First-principles data

* β-Si3N4(0001) with 6.0 NH2 and 6.0 NH per nm², surface N atom (bonded to H and Si, and to Si of the adsorbate; donating an H bond to N; level with the adsorbate-free surface's top heavy atom) beside the adsorbed product of the step N-H* + N-SiH3* → (N)2SiH2* + H2 (earlier: SiH3(NiPr2) binds at N-H and loses NiPr2 as HNiPr2), coverage 0.67 per nm²: r²SCAN on r²SCAN+rVV10 geometries (remark: the product may have lower forms) Bader atomic charge q(N) in the electronic ground state -2.00 e, final-state Bader charge of N, including the core-hole charge -1.58 e
* wurtzite AlN in P63mc, vacancy of N next to interstitial H, charge +2: r2SCAN (remark: the H fills the vacancy) Bader charge on a single N atom at 4.9 Å from the defect centre -2.43 e